Calculated properties

HSE06 with spin-orbit coupling predicts that Sb₂SiTe₄ (space group R3̄m) has a bandgap calculated using HSE06 with SOC of 0.07 eV, a HSE06 spin-splitting energy ΔE at the VBM of 0.000 meV, a HSE06 k-linear spin-splitting coefficient at the VBM of 0.00 eV Å, a Rashba contribution to the spin texture at the valence band edge (HSE06) of 0.00 %, a CB-edge spin splitting Δ_c from HSE06 of 0.000 meV and a linear spin-splitting coefficient at the conduction band minimum (HSE06) of 0.00 eV Å.